crystal	case	functional	remark	result
elementary step cyclo[CH₂CH₂CH₂CH₂CH₂]* → cyclo[CH₂CH₂CH₂CH₂CH]* + H* on the Hf/N-terminated HfN(100) surface	-	harmonic transition-state theory on r2SCAN+rVV10//rev-vdW-DF2	the same calculation in rev-vdW-DF2 missed its lab check on barriers; the program warned about an electronic state	log10 of the forward rate constant in s⁻¹ at 200 °C 0.8; log10 of the forward rate constant in s⁻¹ at 300 °C 2.8; log10 of the forward rate constant in s⁻¹ at 400 °C 4.2; log10 of the reverse rate coefficient in s⁻¹ per surface site at 300 °C, for unit coverages of the reacting species -2.6; log10 of the reaction probability per gas-surface collision at 300 °C -8.0
reaction Ti(CH3)2Cp2* → Ti(CH2)(CH3)Cp2* + H* on Si-terminated C49-TiSi2(021) (axes a < c < b)	-	harmonic transition-state theory on r2SCAN+rVV10//rev-vdW-DF2	the same calculation in rev-vdW-DF2 missed its lab check on barriers	log10 of the forward rate constant in s⁻¹ at 200 °C 0.5; log10 of the forward rate constant in s⁻¹ at 300 °C 2.6; log10 of the forward rate constant in s⁻¹ at 400 °C 4.2; log10 of the reverse rate coefficient in s⁻¹ per surface site at 300 °C, for unit coverages of the reacting species -2.6; log10 of the reaction probability per gas-surface collision at 300 °C -3.7
CH₃CH₂OH* + Br* → CH₃CH₂O* + HBr* on Mo(110)	-	harmonic transition-state theory on optB88-vdW//rev-vdW-DF2	the same calculation in rev-vdW-DF2 missed its lab check on barriers	log10 of the forward rate constant in s⁻¹ at 200 °C, per site at unit coverages 0.7; log10 of the forward rate constant in s⁻¹ at 300 °C, per site at unit coverages 2.8; log10 of the forward rate constant in s⁻¹ at 400 °C, per site at unit coverages 4.2; log10 of the reverse rate coefficient in s⁻¹ per surface site at 300 °C, for unit coverages of the reacting species 9.5
SiI* → I* + Si* on Si-terminated tetragonal MoSi₂(112)	-	harmonic transition-state theory on RPBE//rev-vdW-DF2	the surface itself rearranges	log10 of the forward rate constant in s⁻¹ at 200 °C 10.9; log10 of the forward rate constant in s⁻¹ at 300 °C 11.1; log10 of the forward rate constant in s⁻¹ at 400 °C 11.2
reaction Ir(CH2CHCHCH2)(Cp)* → Ir(CH2CHCHCH2)* + (Cp)* on Ir(111)	-	harmonic transition-state theory on r2SCAN+rVV10//rev-vdW-DF2	the same calculation in rev-vdW-DF2 missed its lab check on barriers; the saddle is mainly another motion than the bond's breaking	log10 of the forward rate constant in s⁻¹ at 200 °C 6.7; log10 of the forward rate constant in s⁻¹ at 300 °C 7.7; log10 of the forward rate constant in s⁻¹ at 400 °C 8.5; log10 of the reverse rate coefficient in s⁻¹ per surface site at 300 °C, for unit coverages of the reacting species -20.4; log10 of the reaction probability per gas-surface collision at 300 °C 0.0
surface dissociation step CH₂CNH* + * → CH₂CN* + H* on Ni/Si-terminated NiSi(111)	-	harmonic transition-state theory on optB88-vdW//rev-vdW-DF2	the same calculation in rev-vdW-DF2 missed its lab check on barriers; the surface itself rearranges	log10 of the forward rate constant in s⁻¹ at 200 °C -0.5; log10 of the forward rate constant in s⁻¹ at 300 °C 2.0; log10 of the forward rate constant in s⁻¹ at 400 °C 3.6; log10 of the reverse rate coefficient in s⁻¹ per surface site at 300 °C, for unit coverages of the reacting species -1.4; log10 of the reaction probability per gas-surface collision at 300 °C 0.0
the reaction Ti(C6H6)* → Ti(cyclo[CCHCHCHCHCH])* + H* on Al-terminated γ-TiAl(110)	-	harmonic transition-state theory on rev-vdW-DF2	this method missed its lab check on barriers	log10 of the forward rate constant in s⁻¹ at 200 °C -5.1; log10 of the forward rate constant in s⁻¹ at 300 °C -2.0; log10 of the forward rate constant in s⁻¹ at 400 °C 0.2; log10 of the reverse rate coefficient in s⁻¹ per surface site at 300 °C, for unit coverages of the reacting species 1.0
the reaction C2H5* → CH3* + CH2* on Co(0001)	-	harmonic transition-state theory on rev-vdW-DF2	this method missed its lab check on barriers	log10 of the forward rate constant in s⁻¹ at 200 °C 3.1; log10 of the forward rate constant in s⁻¹ at 300 °C 4.9; log10 of the forward rate constant in s⁻¹ at 400 °C 6.2; log10 of the reverse rate coefficient in s⁻¹ per surface site at 300 °C, for unit coverages of the reacting species 4.1
elementary step Al(CH₃)Cl* + * → Al(CH₃)* + Cl* on RuAl(100) with Al termination	-	harmonic transition-state theory on RPBE//rev-vdW-DF2	-	log10 of the forward rate constant in s⁻¹ at 200 °C 7.7; log10 of the forward rate constant in s⁻¹ at 300 °C 8.7; log10 of the forward rate constant in s⁻¹ at 400 °C 9.3; log10 of the reverse rate coefficient in s⁻¹ per surface site at 300 °C, for unit coverages of the reacting species 11.9
CH₃CCH(ads) → CH₃CC(ads) + H(ads) on the Ru(101̄5) surface	-	harmonic transition-state theory on r2SCAN+rVV10//rev-vdW-DF2	the same calculation in rev-vdW-DF2 missed its lab check on barriers	log10 of the forward rate constant in s⁻¹ at 200 °C 12.4; log10 of the forward rate constant in s⁻¹ at 300 °C 12.6; log10 of the forward rate constant in s⁻¹ at 400 °C 12.7; log10 of the reverse rate coefficient in s⁻¹ per surface site at 300 °C, for unit coverages of the reacting species 6.8; log10 of the reaction probability per gas-surface collision at 300 °C 0.0
elementary step CCHCHCHCHC_ad → 2 CHCHC_ad on Si-terminated Mo₃Si(110)	-	harmonic transition-state theory on rev-vdW-DF2	this method missed its lab check on barriers	log10 of the forward rate constant in s⁻¹ at 200 °C 1.2; log10 of the forward rate constant in s⁻¹ at 300 °C 3.3; log10 of the forward rate constant in s⁻¹ at 400 °C 4.8; log10 of the reverse rate coefficient in s⁻¹ per surface site at 300 °C, for unit coverages of the reacting species -2.1
reaction Ir(Me-amd)* + H* → Ir* + HMe-amd* on Si-terminated IrSi(011) (axes b < a < c)	HMe-amd: N,N'-dimethylacetamidine, Me-amd: N,N'-dimethylacetamidinate	harmonic transition-state theory on r2SCAN+rVV10//rev-vdW-DF2	the same calculation in rev-vdW-DF2 missed its lab check on barriers; the saddle is only one stage's, and another may be higher; a lower minimum lies just before the saddle; DFT didn't follow the whole path	log10 of the forward rate constant in s⁻¹ at 200 °C, per site at unit coverages -0.4; log10 of the forward rate constant in s⁻¹ at 300 °C, per site at unit coverages 1.9; log10 of the forward rate constant in s⁻¹ at 400 °C, per site at unit coverages 3.5
surface dissociation step CH₂CHCHC* + * → CHCHCHC* + H* on Al/Ir-terminated IrAl(110)	-	harmonic transition-state theory on r2SCAN+rVV10//rev-vdW-DF2	the same calculation in rev-vdW-DF2 missed its lab check on barriers	log10 of the forward rate constant in s⁻¹ at 200 °C 6.4; log10 of the forward rate constant in s⁻¹ at 300 °C 7.6; log10 of the forward rate constant in s⁻¹ at 400 °C 8.5; log10 of the reverse rate coefficient in s⁻¹ per surface site at 300 °C, for unit coverages of the reacting species 5.7
surface reaction Mo(NH)I₂(ads) → Mo(NH)I(ads) + I(ads) on the Mo/N-terminated (001) plane of β-Mo₂N	-	harmonic transition-state theory on optB88-vdW//rev-vdW-DF2	the same calculation in rev-vdW-DF2 missed its lab check on barriers; the program warned about an electronic state	log10 of the forward rate constant in s⁻¹ at 200 °C 11.8; log10 of the forward rate constant in s⁻¹ at 300 °C 11.9; log10 of the forward rate constant in s⁻¹ at 400 °C 12.0; log10 of the reverse rate coefficient in s⁻¹ per surface site at 300 °C, for unit coverages of the reacting species 7.6
dissociation of adsorbed CHCHCHC into CCHCHC* and H* on Al-terminated θ-CuAl₂(001)	-	harmonic transition-state theory on r2SCAN+rVV10//rev-vdW-DF2	the same calculation in rev-vdW-DF2 missed its lab check on barriers	log10 of the forward rate constant in s⁻¹ at 200 °C -0.9; log10 of the forward rate constant in s⁻¹ at 300 °C 1.6; log10 of the forward rate constant in s⁻¹ at 400 °C 3.4; log10 of the reverse rate coefficient in s⁻¹ per surface site at 300 °C, for unit coverages of the reacting species 7.3
reaction Ru(EtCp)2* + H* → Ru(EtCp)* + EtCpH* on Ru/Si-terminated CsCl-type RuSi(110)	EtCpH: 1-ethylcyclopentadiene	harmonic transition-state theory on RPBE//rev-vdW-DF2	the path may rise further; only an estimate, as no saddle converged	log10 of the forward rate constant in s⁻¹ at 200 °C, per site at unit coverages 8.4; log10 of the forward rate constant in s⁻¹ at 300 °C, per site at unit coverages 9.1; log10 of the forward rate constant in s⁻¹ at 400 °C, per site at unit coverages 9.6; log10 of the reverse rate coefficient in s⁻¹ per surface site at 300 °C, for unit coverages of the reacting species 9.1
the reaction SiF2N(CH3)2* → N(CH3)2* + SiF2* on Co/Si-terminated CoSi(100)	-	harmonic transition-state theory on RPBE//rev-vdW-DF2	-	log10 of the forward rate constant in s⁻¹ at 200 °C 4.9; log10 of the forward rate constant in s⁻¹ at 300 °C 6.4; log10 of the forward rate constant in s⁻¹ at 400 °C 7.5; log10 of the reverse rate coefficient in s⁻¹ per surface site at 300 °C, for unit coverages of the reacting species 9.3
the reaction HCl* → Cl* + H* on Si-terminated MnP-type RhSi(011) (axes b < a < c)	-	harmonic transition-state theory on RPBE//rev-vdW-DF2	-	log10 of the forward rate constant in s⁻¹ at 200 °C 11.0; log10 of the forward rate constant in s⁻¹ at 300 °C 11.2; log10 of the forward rate constant in s⁻¹ at 400 °C 11.3; log10 of the reverse rate coefficient in s⁻¹ per surface site at 300 °C, for unit coverages of the reacting species 0.9; log10 of the reaction probability per gas-surface collision at 300 °C -3.1
reaction Al(acac)(CH3)* → Al(CH3)* + acac* on Cu(111)	acac: acetylacetonate	harmonic transition-state theory on r2SCAN+rVV10//rev-vdW-DF2	the same calculation in rev-vdW-DF2 missed its lab check on barriers	log10 of the forward rate constant in s⁻¹ at 200 °C -6.1; log10 of the forward rate constant in s⁻¹ at 300 °C -2.7; log10 of the forward rate constant in s⁻¹ at 400 °C -0.3; log10 of the reverse rate coefficient in s⁻¹ per surface site at 300 °C, for unit coverages of the reacting species 11.6
reaction Ti(N(CH3)2)2Cl* → Ti(N(CH3)2)2* + Cl* on Al-terminated Al3Ti(110)	-	harmonic transition-state theory on r2SCAN+rVV10//rev-vdW-DF2	the same calculation in rev-vdW-DF2 missed its lab check on barriers; may include the slab's own magnetism	log10 of the forward rate constant in s⁻¹ at 200 °C 9.0; log10 of the forward rate constant in s⁻¹ at 300 °C 9.7; log10 of the forward rate constant in s⁻¹ at 400 °C 10.2; log10 of the reverse rate coefficient in s⁻¹ per surface site at 300 °C, for unit coverages of the reacting species 11.5
the reaction Rh(EtCp)(cod)* + O* → Rh(cyclo[C(CHCH3)CHCHCHCH])(cod)* + OH* on Rh(111)	cod: 1,5-cyclooctadiene	harmonic transition-state theory on RPBE//rev-vdW-DF2	the barrier may be too low, as DFT didn't follow the whole path	log10 of the forward rate constant in s⁻¹ at 200 °C, per site at unit coverages 2.0; log10 of the forward rate constant in s⁻¹ at 300 °C, per site at unit coverages 3.8; log10 of the forward rate constant in s⁻¹ at 400 °C, per site at unit coverages 5.2; log10 of the reverse rate coefficient in s⁻¹ per surface site at 300 °C, for unit coverages of the reacting species 2.1
Si₂H₆* + I* → SiH₃SiH₂* + HI* on Si-terminated NbSi₂(101̄2)	-	harmonic transition-state theory on r2SCAN+rVV10//rev-vdW-DF2	the same calculation in rev-vdW-DF2 missed its lab check on barriers; only an estimate, as no saddle converged	log10 of the forward rate constant in s⁻¹ at 200 °C, per site at unit coverages -1.8; log10 of the forward rate constant in s⁻¹ at 300 °C, per site at unit coverages 0.8; log10 of the forward rate constant in s⁻¹ at 400 °C, per site at unit coverages 2.7; log10 of the reverse rate coefficient in s⁻¹ per surface site at 300 °C, for unit coverages of the reacting species 7.4
transfer of one H atom from adsorbed cyclo[C(CHCH₃)CCCHCH] to the surface, giving cyclo[C(CHCH₂)CCCHCH]*, on the silicon-terminated (111) facet of NiSi₂	-	harmonic transition-state theory on rev-vdW-DF2	this method missed its lab check on barriers	log10 of the forward rate constant in s⁻¹ at 200 °C 3.2; log10 of the forward rate constant in s⁻¹ at 300 °C 5.1; log10 of the forward rate constant in s⁻¹ at 400 °C 6.4; log10 of the reverse rate coefficient in s⁻¹ per surface site at 300 °C, for unit coverages of the reacting species 6.9
the reaction CHOH* → CH* + OH* on Si-terminated ZrSi2(021) (axes c < a < b)	-	harmonic transition-state theory on rev-vdW-DF2	this method missed its lab check on barriers	log10 of the forward rate constant in s⁻¹ at 200 °C 5.0; log10 of the forward rate constant in s⁻¹ at 300 °C 6.4; log10 of the forward rate constant in s⁻¹ at 400 °C 7.5; log10 of the reverse rate coefficient in s⁻¹ per surface site at 300 °C, for unit coverages of the reacting species -12.0